DFT results

Compound & Space group & Method & Lattice constant a [Å] & Lattice constant c [Å] & Density [g/cm³] & Mean distance to the nearest neighbour [Å] & Shortest distance from Co to its first shell of neighbours [Å] & Longest distance from Co to its first shell of neighbours [Å] \\
\hline
Mn-Co compound MnCo$_{7}$ & P4/mmm, tetragonal & PBE & 5.690 & 2.790 & 8.593 & 2.443 & 2.438 & 2.458 \\